Calculated properties

interstitial C at the coincidence interface of Al-terminated θ-CuAl2(001) with O-terminated α-quartz SiO2(0001), one impurity atom per 1.08 nm², near-coincidence match of 3:5 surface cells, in-plane rotation 15°, misfit accommodated by straining SiO2 3.5% and -0.4%; PBEsol (remark: not checked against measurements; an idealized interface, with no sites tried inside the SiO2; the partner has distorted); lowest segregation energy relative to an interstitial site in bulk CuAl2 (negative = favored): -0.92 eV
interstitial N at the metastable form of the Σ5 (310)[001] symmetric tilt grain boundary in θ-CuAl2, most stable interstitial site, one solute atom per 0.91 nm²; r²SCAN (remark: not checked against measurements; a lower structure may exist); segregation energy, E_seg, with the solute at an interstitial site in bulk CuAl2 as reference (negative for attraction): -0.52 eV